First-principles data

According to DFT-HSE06, HfO2:(Y,V) in the polar Pca2₁ phase, on 9.38% and 9.38% of cation sites respectively (zero pressure, one Hf26Y3V3O64 SQS) (remark: the polar phase is strongly distorted; linear only in small fields; functionals disagree widely) has a mean strain-clamped static permittivity, electronic plus ionic of 28.8, a clamped static relative permittivity along a (long axis) of 23.2, a static dielectric constant along b at fixed strain of 30.1 and a static relative permittivity ε_r along the polar c-axis at constant strain of 33.1.